Computed values

DFT-HSE06 run on NbCo₂ (space group Fd3̄m) finished: mean density of states in a window of roughly ±0.4 eV centred on EF = 0.870 states/eV per atom
DFT-r2SCAN run on MgLaSn2 (space group I-42m), Au substituting for Mg, 1 in 8 finished: mean density of states in a window of roughly ±0.4 eV centred on EF = 0.311 states/eV per atom